Task: estimate the DD-r2SCANH result for a neutral N vacancy in LiMgN (space group F-43m) (simulation box of 48 atoms) (remark: doubtful).
Answer: total magnetization of the cell 0.250 μB and largest atomic spin magnetic moment 0.005 μB

Task: estimate the r2SCAN+D3(BJ) result for a Sr substitutional on K in vacancy-ordered double perovskite K$_{2}$TiCl$_{6}$ (space group Fm-3m) (1 in every 8 substituted).
Answer: total magnetization of the cell 1 μB and largest atomic spin magnetic moment 0.235 μB

Q: What does r2SCAN give for a Mn substitutional on Co in FeCoNiAl (space group F-43m) (1 in every 8 substituted) (remark: doubtful)?
A: The total magnetization of the cell is 42.83 μB.

Q: What does TASK give for a neutral K vacancy in ordered Cs$_{1.5}$K$_{0.5}$S (space group P-4m2) (simulation box of 24 atoms)?
A: The total magnetization of the cell is 1 μB and the largest atomic spin magnetic moment is 0.097 μB.

Task: estimate the PBEsol result for a Cd substitutional on In in cubic elpasolite Cs$_{2}$KInCl$_{6}$ (1 in every 4 substituted) (remark: doubtful).
Answer: total magnetization of the cell 0.257 μB and largest atomic spin magnetic moment 0.031 μB

Q: What does PBEsol give for a neutral P vacancy (site 1 of 5) in In3Al3P5Sb (space group Cm) (36-atom cell) (remark: doubtful)?
A: The total magnetization of the cell is 0.249 μB and the largest atomic spin magnetic moment is 0.019 μB.

Task: estimate the r2SCAN+D3(BJ)-ATM result for a Hf substitutional on Bi in tetragonal zircon BiVO$_{4}$ (space group I4$_{1}$/amd) (1 in every 6 substituted).
Answer: total magnetization of the cell 1 μB and largest atomic spin magnetic moment 0.324 μB

Task: estimate the r2SCAN+rVV10 result for Pb substituting for Ga (site 2 of 3) in GaAlO3 (space group Cm) (1 in 9).
Answer: total magnetization of the cell 1 μB and largest atomic spin magnetic moment 0.212 μB

Task: estimate the r2SCAN result for a neutral P vacancy in K2CuP (space group Cmcm) (32-atom cell).
Answer: total magnetization of the cell 0.934 μB and largest atomic spin magnetic moment 0.040 μB

Task: estimate the r2SCAN result for an Ag substitutional on Zn in Mg$_{2}$CdZnO$_{4}$ (space group P-4m2) (1 in every 8 substituted).
Answer: total magnetization of the cell 1 μB and largest atomic spin magnetic moment 0.352 μB

Q: What does r2SCAN give for a neutral Au vacancy in K$_{3}$AuSe$_{2}$ (space group R-3c) (simulation box of 24 atoms)?
A: The total magnetization of the cell is 1 μB.

Q: What does BLYP+D3(BJ) give for a Ga substitutional on Cd in MgCdZn$_{4}$S$_{6}$ (space group R3) (1 in every 4 substituted) (remark: doubtful: the moment doesn't fit the electron count, so bands are partly filled on this k-mesh)?
A: The total magnetization of the cell is 0.750 μB and the largest atomic spin magnetic moment is 0.225 μB.

Task: estimate the r2SCAN+D3(BJ) result for a neutral Ag vacancy in K4AgAuP2 (space group C2/m) (32-atom cell).
Answer: total magnetization of the cell 1 μB and largest atomic spin magnetic moment 0.222 μB

Q: What does PBEsol give for a neutral Y-on-Li antisite in Cs2LiYI6 (space group Fm-3m) (40-atom cell) (remark: doubtful)?
A: The total magnetization of the cell is 0.500 μB and the largest atomic spin magnetic moment is 0.147 μB.

Q: What does r2SCAN+D3(BJ) give for a neutral In vacancy (site 5 of 6) in In2PSb (space group P3m1) (36-atom cell) (remark: doubtful)?
A: The total magnetization of the cell is 0.124 μB and the largest atomic spin magnetic moment is 0.014 μB.

Q: What does r2SCAN give for an As substitutional on Ge in Fe$_{3}$Ge (space group Pm-3m) (1 in every 8 substituted) (remark: doubtful)?
A: The total magnetization of the cell is 63.12 μB.

Q: What does HSE06 give for an O substitutional on N in MnN (space group I4/mmm) (1 in every 16 substituted) (remark: doubtful: the result may have an error that comes from the set-up or the analysis)?
A: The total magnetization of the cell is 0.198 μB.

Q: What does AK13 give for a neutral O vacancy (next to 1 Hf) in Sr$_{4}$HfCoO$_{8}$ (space group Cmmm) (simulation box of 28 atoms)?
A: The total magnetization of the cell is 8 μB and the largest atomic spin magnetic moment is 3.026 μB.

Q: What does RS-DDH give for Gd substituting for Ba (site 2 of 2) in Ba3Zr2TiO9 (space group P-3m1) (1 in 9) (remark: doubtful)?
A: The total magnetization of the cell is 6.75 μB and the largest atomic spin magnetic moment is 6.958 μB.

Q: What does BEEF-vdW give for a Te substitutional on Ga (site 1 of 2) in monoclinic Ga$_{2}$S$_{3}$ (1 in every 24 substituted)?
A: The total magnetization of the cell is 0.999 μB and the largest atomic spin magnetic moment is 0.294 μB.

Task: estimate the PBEsol+D3(BJ) result for a B substitutional on O in pyrite-type MgO$_{2}$ (3.12% B doping).
Answer: total magnetization of the cell 0.999 μB and largest atomic spin magnetic moment 0.124 μB

Q: What does LDA give for a Sb substitutional on Te in Na$_{3}$TeH (space group Pm-3m) (1 in every 8 substituted)?
A: The total magnetization of the cell is 1 μB and the largest atomic spin magnetic moment is 0.767 μB.

Task: estimate the PBEsol result for an In substitutional on Hf in o-HfO$_{2}$ (space group Pca2$_{1}$) (1 in every 8 substituted).
Answer: total magnetization of the cell 0.999 μB and largest atomic spin magnetic moment 0.121 μB

Task: estimate the r2SCAN result for a Sc substitutional on Sr (site 1 of 2) in alpha-SrSiO$_{3}$ (space group C2/c) (1 in every 6 substituted).
Answer: total magnetization of the cell 1 μB and largest atomic spin magnetic moment 0.604 μB